Calculated properties

At the r2SCAN+rVV10 level, CuAgBi (space group P63/mmc, no. 194) shows a net magnetization of 0.0 μB/atom.
According to PBEsol, the (111) surface of zinc blende manganese mononitride (space group F-43m, no. 216) (spin polarization neglected) has a specific surface energy of 1.5 J/m2.
According to r²SCAN, YW4B (space group Cmcm) has a net magnetization of 0.0 μB/atom.
According to r²SCAN, Mg2ScN2H (space group P-3m1) has a shear modulus G of 63 GPa and an E of 157 GPa.